Nb3Cr [Fm-3m], (110) surface, 9.0 Å film by MACE-MPA-0 (machine-learned potential) -> surface formation energy 2.12 J/m²
Bi$_8$O$_8$STe$_3$ [P4/mmm, no. 123] by DFT-r2SCAN -> ΔH$_f$ -0.99 eV atom⁻¹
Br$_6$HfV [P-31m, no. 162], neutral hafnium self-interstitial, 24-atom cell by HSE06+D3(BJ) -> calculated maximum bandgap in the neighbourhood of the Fermi energy 1.019 eV, total spin magnetic moment of the cell 7 μB, maximum spin magnetic moment on a single atom 2.550 μB
Ni3ZnN [Pm-3m], B substituting for N, 1 in 8 by DFT-PBEsol -> substitution energy 0.34 eV
BiCsGaH [P3m1, no. 156] by DFT (LDA) -> bulk modulus 28 GPa
ordered PtIn$_{0.5}$Ga$_{1.5}$ [Pn-3m, no. 224] by N12 -> mixing energy relative to PtIn$_2$ and PtGa$_2$ in the Fm-3m structure 50.34 meV/atom
As$_2$Ni$_8$Sn(100) surface [P-1, no. 2], 12.3 Å film by DFT-HSE06 (remark: doubtful: it includes the strain energy of another functional's geometry) -> surface formation energy 1.48 J/m²
HfZrS2Se2 [C2/m], sheet, 5 layers by HSE06+D3(BJ) -> electron affinity (EA) 5.06 eV